Computed values

hydroxylated α-cristobalite SiO₂(101) (single silanols, 4.9 OH/nm²), reaction O-SiH2(NEt2)* + NH2 → O-SiH2(NEtCHMe)* + NH3 (hydrogen abstraction by a radical; following O-H* + SiH2(NEt2)2 → O-SiH2(NEt2)* + HNEt2; the grafted Si is bonded to one O of the surface), lateral cell size 1.63 nm² by transition-state theory on r2SCAN+rVV10 (remark: not checked against measurements; depends by tenths of an eV on whether the radical is hydrogen-bonded; depends on whether the radical takes a hydrogen bond) => log10 surface reaction rate constant (s⁻¹, from the adsorbed state, 300 °C) 11.4, log10 surface reaction rate constant (s⁻¹, from the adsorbed state, 400 °C) 11.7